Compound; Space group; Theory; Result
Y₄AsP₃; Cmmm; r2SCAN meta-GGA; "plasma frequency ωp 1.55 eV; RMS Fermi velocity 5.39 ×10⁵ m/s; ρλ 115 ×10⁻¹⁶ Ω m²; smallest principal plasma frequency 1.48 eV; maximum plasma frequency 1.68 eV; ρλ product along the best axis 101 ×10⁻¹⁶ Ω m²"
NiSc₂B₄O₁₀; P2₁/c; r2SCAN+U; "magnitude of CQ(Sc) 18.5 MHz; highest ν_NQR(Sc) 3.84 MHz"